Q: What does RPBE//r2SCAN+rVV10 give for 2.9 HF/nm² adsorbed on fluorinated α-Al2O3(0001) with an initial bridging-F coverage of 15.3 nm⁻² (simulation cell with a 1.37 nm² cross-section parallel to the surface) (remark: a rebuilt layer, which a real surface needn't reach)?
A: The vacuum level shift relative to the unmodified surface, referenced to the electrostatic potential deep in the slab is -0.27 eV.

Q: What does PBE0-D3(BJ)/SMD//B3LYP-D4 give for the aqueous cleavage of the Si-O bond of Si(OSiH3)2F-OSiH3 (a cluster model of SiO2) by HF with HCl (3 further explicit waters, etchant at 1 mol/L, its parts already together, associative path) (remark: this method missed its lab check)?
A: The complexation free energy at 25 °C (reactant complex minus separated reactants) is 29.8 kJ mol⁻¹, the ΔG at 25 °C from the separated reactants to the first transition state (Si–F bond formation with hydrogen transfer) is 68.1 kJ mol⁻¹, the free energy of intermediate 1 (adduct) at 25 °C with respect to the separated reactants is 55.4 kJ mol⁻¹, the free energy of the hydrogen-transfer transition state TS2 with respect to the isolated reactants at 25 °C is 55.0 kJ mol⁻¹, the Gibbs energy ΔG of the 2nd intermediate (addition complex) relative to the infinitely separated reactants at 25 °C is 52.5 kJ mol⁻¹ and the relative Gibbs energy of the post-reaction complex (25 °C, separated reactants as zero) is 33.7 kJ mol⁻¹.

Q: What does r²SCAN give for the Si_Cu–S_Cu defect pair in copper (Fm-3m, No. 225) (108-site supercell, 3.09 Å apart, on lattice sites 2.53 Å apart, sharing no host neighbours)?
A: The change in total relaxation volume on association of the two defects is 1.4 Å^3, the largest shift in position of any host atom is 0.13 Å, the q_Bader(Si) is 0.11 e, the nearest Si–Cu separation is 2.40 Å, the off-center displacement of Si is 0.17 Å and the q_Bader(S) is -0.74 e.

Task: estimate the B2GP-PLYP-D3(BJ)//ωB97X-D3(BJ) result for gaseous RhH2Cl⁺ (doublet, rearranged, cation of: chlorodihydridorhodium) (remark: a ground state's spin is unsure; spin-contaminated).
Answer: electronic spin-state splitting E_quartet − E_doublet -0.05 eV

Q: What does r2SCAN ΔSCF give for an O atom (neighbours Ga at 1.87 Å (which has 4 O), In at 2.12 Å (4 O), In at 2.16 Å (5 O); 2.61 Å from the defect) at an O vacancy holding one H (charge +1; as H on metal; the missing O was bonded to 2 In, 1 Ga and 1 Zn; nearest metals Ga at 1.8 Å, In at 2.2 Å, In at 2.3 Å, Zn at 2.4 Å and In at 3.6 Å) in amorphous InGaZnO4 (cooled at 270 K/ps) (remark: not checked against measurements; a learned potential made the glass; without the cell's charged background, about 0.2 eV higher per unit of positive charge)?
A: The O 1s core-level binding energy shift relative to the O average in the defect-free film is 0.58 eV.

Task: estimate the scalar-relativistic PBE0 result for the isolated neutral He–Al diatomic system (energy: CM frame, scattering: classical, potential: repulsive part, state: lowest found) (remark: not checked against measurements).
Answer: σ_m at 100 eV 1.11 Å², σ_m at 300 eV 0.450 Å², σ_m at 1000 eV 0.133 Å² and σ_m at 3000 eV 0.0380 Å²

Task: estimate the HSE06 on r2SCAN geometries result for an O vacancy holding one H (charge 0; as H on metal; the missing O was bonded to 1 In and 2 Ga; nearest metals Ga at 1.9 Å, In at 2.6 Å, Ga at 2.7 Å, In at 3.0 Å and In at 3.6 Å) in amorphous In-Ga-Zn oxide (In:Ga:Zn = 1:2:1) (remark: not checked against measurements; a learned potential made the glass; this form is never the stable one in HSE06).
Answer: RMS field spread σ_B of the whole In, Ga and H EPR hyperfine pattern about its center of gravity 786.7 mT, overall ESR hyperfine broadening from In, Ga and H nuclei (standard deviation σ, single dominant nucleus excluded) 11.4 mT and spin PR (fraction of the ~170-atom supercell) 0.021

Task: estimate the ωB97M-V//ωB97X-D3(BJ) result for gaseous Fe(CO)2(NO) (name: dicarbonyl(nitrosyl)iron) (remark: not checked against measurements; a ground state's spin is unsure; spin-contaminated; not a one-electron transition, so may not be a spectrum's first strong band).
Answer: anion vertical detachment energy 2.05 eV

Task: estimate the ωB97M-V//r2SCAN+rVV10 result for the reaction O-H* + Ru(EtCp)2 → O-Ru(EtCp)* + EtCpH (Ru(EtCp)2 = bis(ethylcyclopentadienyl)ruthenium) at a full inhibitor layer of aniline (bound by aniline + OH* → C6H6N* + H2O; 3.9 per nm²), less one molecule per cell, on amorphous Ta2O5 with 4.7 OH per nm² (1.27 nm² cell) (remark: not checked against measurements; from a constrained structure, not a true saddle; one patch of a glass that a learned potential made; the slab has a lower form).
Answer: transition-state energy relative to the separated reactants 0.42 eV and ΔE_TS = E_TS(with inhibitor) − E_TS(without inhibitor), best site on each surface 0.17 eV

Q: What does r²SCAN give for O interstitial near the amorphous HfO2/amorphous InGaZnO4 interface (0.5 Å into the amorphous HfO2 from interface 1, bonded to 1 O + 1 Zn at charge +2, bonded to 1 Hf + 1 In + 1 Zn at charge -2) (remark: one site in one model; one charge is only metastable; the glass itself may hold the carrier; its depth differs with its charge; the same calculation in HSE06 missed its lab check)?
A: The defect level (+1/0) above E_V of a-InGaZnO4 is 0.10 eV and the defect level (0/-1) above E_V of a-InGaZnO4 is 1.53 eV.

Q: What does r2SCAN-D4/SMD//B3LYP-D4 give for the reaction of the F⁻ anion with GeH(OH)2–SiH3 (model compound for SiGe) that cleaves the Ge–Si linkage in water (3 additional explicit water molecules, 1 M etchant, associative mechanism) (remark: this method missed its lab check)?
A: The complexation free energy at 25 °C (reactant complex minus separated reactants) is 13.9 kJ mol⁻¹, the ΔG_TS1 relative to the sum of the isolated reactants (Ge–F bond making, T = 25 °C) is 37.6 kJ mol⁻¹, the free energy of intermediate 1 (adduct) at 25 °C with respect to the separated reactants is 26.8 kJ mol⁻¹, the Gibbs energy at 25 °C of the second transition state, where the germanium–silicon bond breaks, referenced to infinitely separated reactants is 123.9 kJ mol⁻¹, the relative Gibbs energy ΔG of INT2 (bond cleaved, incoming group bound to the central atom, 25 °C, separated reactants as zero) is 114.1 kJ mol⁻¹ and the Gibbs free energy of TS3 (H transfer) relative to the separated reactants at 25 °C is 110.6 kJ mol⁻¹.

Q: What does r2SCAN+rVV10//rev-vdW-DF2 give for the reaction Ru(C2H5)Cp(CO)2* → Ru(CH3CH)Cp(CO)2* + H* on Ru(10-15) (remark: this method puts whole depositions too far uphill)?
A: The Δ_rE for separately adsorbed species is -0.67 eV.